First-principles data

At the PBEsol level, La2YSc (11-20) in R3m (t_film = 7.0 Å) shows a calculated electronic band gap of 0.00 eV.
At the HSE06 level, the (110) surface of Zr2Ti2VN5 in I4mm (6.5 Å film) shows a calculated electronic band gap of 0.00 eV.
According to HSE12s, Hf4FeSi (110) in P4/mcc (t_film = 9.0 Å) has a calculated electronic band gap of 0.00 eV.
At the HSE06 level, chromium diphosphide (100) in C2/m (t_film = 17.6 Å) shows a calculated electronic band gap of 0.00 eV.
According to PBEsol, a slab cut parallel to the (100) plane of Mg3Hf2TiN6 (≈13-Å-thick layer with the outermost Mg substituted by Mn, indices in the ordered crystal's lattice basis) has a calculated electronic band gap of 0.00 eV.
According to HSE06, the (001) surface of CsAuTe in Pmma (7.3 Å film) has a calculated electronic band gap of 1.94 eV.
According to HSE06, a slab cut parallel to the (100) plane of WMo (thickness ≈ 8 Å, Ta substituted for the outermost Mo) has a calculated electronic band gap of 0.00 eV.
At the PBEsol level, Ba2SnBi2 (100) in P4/mbm (t_film = 8.4 Å) shows a calculated electronic band gap of 0.00 eV.
At the HSE06 level, RbAuCdS2 (001) in Pcca (t_film = 13.9 Å) shows a calculated electronic band gap of 1.23 eV. In the lab, bulk RbAuCdS2 (orthorhombic) shows a band gap of 2.81 eV.
According to HSE12s, Fe2Co2Ni (11-20) in R3m (t_film = 4.9 Å) has a calculated electronic band gap of 0.00 eV.
At the HISS level, LaYIrGa (010) in Amm2 (t_film = 8.3 Å) shows a calculated electronic band gap of 0.00 eV.
According to HISS, Hg2SiTe4 in I-42m has a calculated electronic band gap of 1.68 eV.
According to HSEsol, W2Ru2Cu3Ni in Fmmm has a calculated electronic band gap of 0.00 eV.
At the LDA level, BeCuS2 in P-4m2 shows a calculated electronic band gap of 0.00 eV.
At the BEEF-vdW level, Mg6Si2N in Fm-3m shows a calculated electronic band gap of 0.00 eV.
According to TM, MnP-type vanadium(II) sulfide (110) (t_film = 8.3 Å) has a calculated electronic band gap of 0.00 eV.
At the rev-vdW-DF2 level, LaY3Si4 in Cm shows a calculated electronic band gap of 0.00 eV.
According to GW (G0W0 from r2SCAN), GaAlSb2 in Pmn21 has a calculated electronic band gap of 1.14 eV.
At the PBEsol level, Ti3Rh2Pd (101) in P4/mmm (t_film = 11.2 Å) shows a calculated electronic band gap of 0.00 eV.
According to HSE06, SrCd2 in Imma has a calculated electronic band gap of 0.00 eV.
According to r2SCAN+SOC, Y2PdGe2 (100) in P4/mbm (t_film = 10.1 Å) has a calculated electronic band gap of 0.00 eV.
At the PBEsol level, a slab cut parallel to the (110) plane of MgScZr2 (thickness ≈ 9 Å, Cd substituted for the outermost Mg) shows a calculated electronic band gap of 0.00 eV.
According to r2SCAN, FeIr2Rh (110) in Pmm2 (t_film = 6.5 Å) (remark: not the ground state) has a calculated electronic band gap of 0.00 eV.
According to r2SCAN+rVV10, TiBi2 (101) in I4/mcm (t_film = 6.7 Å) has a calculated electronic band gap of 0.00 eV.